Computed values

a vacuum-separated Hf₀.₅Zr₀.₅O₂ (011) slab containing 8 cation planes and constructed from the non-centrosymmetric orthorhombic structure (space group Pca2_1) (polar axis c, Hf and Zr in alternate planes, with 1 HF taken up on each face per 37 Å² cell) was studied in r2SCAN+rVV10 (remark: not checked against measurements; it may have no barrier to the lower form; only metastable), where its mean bond length of F bound to 1 cation (at the polarization's positive face) equals 1.92 Å, its mean Bader charge of F bound to 1 cation (at the polarization's positive face) equals -0.71 e, its mean bond length of O bound to 3 cations (at the polarization's positive face) equals 2.11 Å, its mean Bader charge of O bound to 3 cations (at the polarization's positive face) equals -1.30 e, its mean bond length of OH bound to 2 cations (at the polarization's positive face) equals 2.22 Å and its mean Bader charge of OH bound to 2 cations (at the polarization's positive face) equals -0.71 e.